Calculated properties

r2SCAN+rVV10 with HSE06 band edges gives a Cl dopant on a Se site (Cl(Se)) in 2H epsilon-GaSe (on the 2g position, fractional coordinates 0, 0, 0.35) a number of unpaired electrons in the +1 charge state of 0.00, a number of unpaired electrons in the 0 charge state of 1 and a number of unpaired electrons in the -1 charge state of 0.00.